Simulation summary

HSE06 on r2SCAN geometries run on Ga2O3 with an amorphous structure, Ga atom (bonded to 4 O at 1.85 to 1.88 Å) (the lower in coupling of 2 such), melt-quench model no. 4, without defects (remark: such values missed their lab check; a learned potential made the glass) finished: C_Q (e²qQ/h) of ⁷¹Ga = 21.1 MHz
r2SCAN+rVV10 run on Cr-doped m-HfO2 (P21/c), 6.25 cat% Cr, with 1.56% compensating O vacancies, fully relaxed Hf30Cr2O63 supercell, one special quasi-random structure (remark: not checked against measurements) finished: smallest of the three pseudocubic lattice parameters = 5.090 Å, median of the three pseudocubic lattice parameters = 5.149 Å, maximum pseudocubic lattice parameter = 5.277 Å
r2SCAN on r2SCAN+rVV10 geometries run on hydroxylated (111) surface of MgO with a bridging OH coverage of 13.1 nm⁻², Cl atom (bonded to Al; accepting 2 H bonds from O) of intact adsorbed AlMe2Cl, coverage 1.09 × 10¹⁴ cm⁻² finished: ground-state q_Bader(Cl) = -0.83 e, Bader atomic charge q(Cl) in the core-hole final state, hole charge counted = 0.00 e, Bader electrons gained by the adsorbate upon core-hole creation (overestimates the charge transfer) = 0.10
RPBE//rev-vdW-DF2 run on reaction Ir(EtCp)(cod)(g) + 67/4 O2(g) → Ir(s) + 15 CO2(g) + 7 H2(g) + 7/2 H2O(g), cod: 1,5-cyclooctadiene (remark: this method missed its lab check, putting depositions too far uphill) finished: E_elec(products) − E_elec(reactants) = -66.48 eV, free energy of reaction, ΔG_r, at 200 °C and a partial pressure of 1 bar for each gas = -71.87 eV, free energy of reaction, ΔG_r, at 300 °C and a partial pressure of 1 bar for each gas = -72.81 eV, free energy of reaction, ΔG_r, at 400 °C and a partial pressure of 1 bar for each gas = -73.78 eV
harmonic transition-state theory on RPBE//rev-vdW-DF2 run on the reaction SiF2N(CH3)2* → SiFN(CH3)2* + F* on Si-terminated tetragonal MoSi2(112) (remark: the surface itself rearranges) finished: lg(k_rev/s⁻¹) at 300 °C, site-normalised, unit coverages = 8.2
CCSD(T)//ωB97X-D3(BJ) run on gaseous BMe2(O2CH), name: (formato)dimethylborane (remark: not checked against measurements; the ion is at best metastable) finished: electron affinity (adiabatic) = -0.18 eV, E(neutral) − E(anion) at the anion's equilibrium geometry = 1.07 eV
r2SCAN + spin-orbit coupling run on Pd5SeZn [P4/mmm], relaxed using the r2SCAN functional finished: ρ₀λ product along a (constant mean free path approximation) = 35.5 ×10⁻¹⁶ Ω m², ρ₀λ product along c (constant mean free path approximation) = 21.5 ×10⁻¹⁶ Ω m², resistivity-mean free path product ρλ in the constant-λ approximation (from the orientationally averaged conductivity) = 29.2 ×10⁻¹⁶ Ω m²
r²SCAN run on ZrO2 (Pca2₁) doped with Ce at 6.25% of the cation sublattice, in-plane lattice fixed to the polar phase's (111) plane at +3% biaxial strain, most stable orientation of this phase, one Zr30Ce2O64 special quasirandom structure (remark: not checked against measurements) finished: energy difference from the polar Pca2_1 film, E − E_film(Pca2_1) = 0.0 meV per formula unit